Simulation summary

## zinc-blende GaP (F-43m), Cd on Ga's site next to interstitial H, charge 0, C3v symmetry
HSE06 at r2SCAN's lattice results
d(H–P) at the defect (64-atom host supercell, 1 k-point): 1.395 Å